Simulation summary

vdW-DF3-opt2 gives Mg2SCl2 (P-3m1) an E_form of -1.9 eV atom⁻¹.